Computed values

HSEsol predicts that Al substituting for Cu in CuBC4N4 (space group P-43m) (1 in 4) has a net spin magnetic moment per cell of 2 Bohr magnetons and a maximum spin magnetic moment on a single atom of 0.083 Bohr magnetons.

DFT-r2SCAN gives Bi incorporated on the Sn sublattice in Na2CdSnTe4 (space group #82) (1 in 4) a net spin magnetic moment per cell of 1 Bohr magnetons and a maximum spin magnetic moment on a single atom of 0.129 Bohr magnetons.

DFT-PBEsol gives Au incorporated on the Hg sublattice (next to 1 Se and 3 Te) in Cd4Hg2Se3Te3 (space group #156) (1 in 6) (remark: doubtful: the moment doesn't fit the electron count, so bands are partly filled on this k-mesh) a net spin magnetic moment per cell of 0.597 Bohr magnetons and a maximum spin magnetic moment on a single atom of 0.068 Bohr magnetons.

DFT-r2SCAN gives Sc incorporated on the Cr sublattice in CrMnO4 (space group #63) (1 in 6) (remark: not the ground state) a net spin magnetic moment per cell of 27 Bohr magnetons and a maximum spin magnetic moment on a single atom of 3.703 Bohr magnetons.

DFT-PBEsol gives Mn incorporated on the Al sublattice in calcite-type AlBO3 (space group #167) (1 in 8) a net spin magnetic moment per cell of 4 Bohr magnetons and a maximum spin magnetic moment on a single atom of 3.634 Bohr magnetons.

r2SCAN+D3(BJ) predicts that Se incorporated on the Ag sublattice in delafossite AgInO2 (space group #166) (1 in 16) has a net spin magnetic moment per cell of 1 Bohr magnetons and a maximum spin magnetic moment on a single atom of 0.252 Bohr magnetons.

rVV10 predicts that In incorporated on the Mo sublattice (next to 1 S, 2 Se and 3 Te) in Mo3S2SeTe3 (space group #8) (1 in 15) has a net spin magnetic moment per cell of 3 Bohr magnetons and a maximum spin magnetic moment on a single atom of 0.335 Bohr magnetons.

DFT-r2SCAN predicts that a neutral Te vacancy defect in KScSeTe (space group #160) (28-atom cell) (remark: doubtful: the moment doesn't fit the electron count, so bands are partly filled on this k-mesh) has a net spin magnetic moment per cell of 1.776 Bohr magnetons and a maximum spin magnetic moment on a single atom of 0.181 Bohr magnetons.